Within RPBE ΔSCF on r2SCAN+rVV10 geometries, a surface Ir atom (bonded to 9 Ir, and to N of the adsorbate; 0.2 Å above the adsorbate-free surface's top heavy atom; one of 3 alike) beside intact adsorbed HfCp(NMe2)3 on bare Ir(111) surface (coverage = 0.98/nm2) (remark: its lab check passed, but had no case like this) is found to have a core-level Ir 4f7/2 binding energy (from the Fermi level, calibrated to one measured line) of 60.62 eV and a core-level Ir 4f7/2 binding-energy shift (relative to the substrate's own line) of -0.19 eV.